First-principles data

ordered MgSn0.5Si0.5N2 (100) in I-4, thickness t = 9.5 Å / DFT-PBEsol / VBM depth below vacuum 5.38 eV
SrPbBa2Ti4O12 in I4/mmm / MACE-MPA-0 (machine-learned potential) / cell volume per atom 12.8 Å^3/atom
NiAs-type nickel(II) sulfide (10-10), thickness t = 11.8 Å / DFT-PBEsol / specific surface energy 0.64 J/m2
ordered PtGe0.5Si0.5 in P21/m / DFT-PBE / lattice parameter a 5.736 Å / lattice parameter b 3.682 Å / c 6.120 Å / mass density 12.61 g cm⁻³ / mean NN distance 2.463 Å / ∠(a, c) of the conventional cell 90.29 deg
LiYGa4 (11-20) in P-6m2, thickness t = 6.5 Å / DFT-PBE / specific surface energy 1.00 J/m2
InFe3O6 in R3, neutral vacant Fe site (site 1 of 3), simulation box of 40 atoms / DFT-PBEsol / average outward relaxation of the first-neighbor shell around the defect 0.128 Å / maximum host-atom displacement 0.296 Å
GeH (germanium monohydride), neutral vacant Ge site in a sheet, simulation box of 36 atoms / rev-vdW-DF2 / electron affinity (EA) 4.27 eV
PtPdGe2 (100) in Pmn21, thickness t = 9.1 Å / DFT-PBE / electron work function 4.74 eV
Rb2CdI4 in I4/mmm / MS2 / hole effective mass mh* harmonically averaged over directions 0.572 m_e
HfSi in P63/mmc, (10-10) surface, 9.7 Å film / DFT-PBEsol / electron work function 4.52 eV
Sb2SeTe2 in R3m, sheet, 3 layers / MACE-MPA-0+D3(BJ) (machine-learned potential) / cleaving energy 0.51 J/m2
HfTiVN3 in P3m1, O atom occupying a N lattice site (next to 3 Hf and 3 Ti), dopant: O, 8.33% / DFT (LDA) / electronic DOS in a window of about ±0.4 eV centered on the Fermi energy 0.510 states/eV per atom
ordered Hf0.5Ti0.5O2 (010) in P21/c, thickness t = 9.5 Å / WC / VBM depth below vacuum 7.62 eV
HfZrSe4 in R-3m, (11-20) surface, 9.9 Å film / DFT-PBEsol / electronic DOS in a window of about ±0.2 eV centered on the Fermi energy 0.167 states/eV per atom
LaYO2I2 in Imma, ultrathin sheet, 1-layer / r2SCAN+D3(BJ) / VBM depth below vacuum 6.68 eV
AuIn2 (111) in Fm-3m, thickness t = 3.8 Å / DFT-r2SCAN (remark: doubtful: it includes the strain energy of another functional's geometry) / specific surface energy 0.59 J/m2
PbCd5S5Te in Cm / PET-OMat-S+D3(BJ) (machine-learned potential) / formation energy -0.55 eV per atom
Tl2WCl6 in Fm-3m, neutral W-on-Tl antisite, 36 atoms per supercell, pure elements as reference / DFT (LDA) / ΔEf 8.79 eV
CoAgAl in P3m1 / DFT-PBE / net magnetization 0.37 μB per atom
Mg2AsH in P4/mmm, Se atom occupying an As lattice site, 1-in-8 replacement / DFT-r2SCAN / electronic DOS in a window of about ±0.4 eV centered on the Fermi energy 0.063 states/eV per atom
TaW in Cmmm, (100) surface, 8.1 Å film / vdW-DF (remark: doubtful: it includes the strain energy of another functional's geometry) / specific surface energy 3.36 J/m2
TaWSi4 in Cmmm, (010) surface, 15.9 Å film / DFT-PBE / electron work function 4.42 eV
ordered AlP0.2As0.8 in Imm2 / DFT-PBE / cell volume per atom 23.0 Å^3/atom
ordered W0.5Mo0.5S2 in P-3m1, Bi atom occupying a Mo lattice site, 1-in-8 replacement / PET-OMat-S+D3(BJ) (machine-learned potential) / energy of substitution 6.30 eV